First-principles data

## tetragonal CuRh<sub>2</sub>Hf [P4/mmm]
DFT (PBEsol) results
volume per atom: 14.4 Å³/atom